Formula & Space group & System & Functional & Remark & Highest power factor over relaxation time (300 K) [×10¹⁰ W/(m K² s)] & Highest power factor over relaxation time (600 K) [×10¹⁰ W/(m K² s)] & Highest power factor over relaxation time (900 K) [×10¹⁰ W/(m K² s)] \\
\hline
Ba$_3$Lu$_4$O$_9$ & R32 & conduction-band electrons & HSE06 + spin-orbit coupling & - & 10 & 16 & 18 \\
SrCa(CO3)2 & Pmc21 & electrons & HSE06 + spin-orbit coupling & - & 4.5 & 13 & 20 \\
SiS (silicon monosulfide) & Cmc2$_1$ & valence-band holes & HSE06 + spin-orbit coupling & - & 5.9 & 15 & 25 \\
K3Nb3O6(BO3)2 & P31m & holes & r²SCAN + spin-orbit coupling & The holes are so heavy that they may hop rather than move in bands, which the calculation assumes & 13 & 23 & 29 \\